First-principles data

Calculations on AlNbO4 (space group P-4m2, #115) with PET-OMAD-S (machine-learned potential) (remark: without LO-TO splitting) yield a highest zone-center phonon of 717 cm⁻¹. Calculations on PbGeCSi (space group P3m1, #156) with DFT-LDA (remark: without LO-TO splitting) yield a highest zone-center phonon of 734 cm⁻¹. With GGA-PBEsol, we obtain for MgZn3S4 (space group P3m1) (remark: without LO-TO splitting) a highest zone-center phonon of 390 cm⁻¹. With GGA-PBE, we obtain for CsCl-type CsAu (space group Pm-3m) (+2.4% uniaxial strain along [001]) (remark: without LO-TO splitting) a highest zone-center phonon of 46 cm⁻¹.